Q: What does MACE-MPA-0 (machine-learned potential) give for the strontium cadmium oxide SrCd2O3 (P-3m1, trigonal)?
A: The volume is 15 A^3/atom.

Task: estimate the DFT (PBEsol) result for K5H4Br (Immm, orthorhombic).
Answer: volume 26 A^3/atom

Q: What does DFT (PBEsol) give for the lead tin mercury telluride PbSn2HgTe4 (P2/m, monoclinic)?
A: The volume is 31 A^3/atom.

Task: estimate the PET-OMAD-S+D3(BJ) (machine-learned potential) result for Ga2SiTe (I-42d, tetragonal).
Answer: volume 25 A^3/atom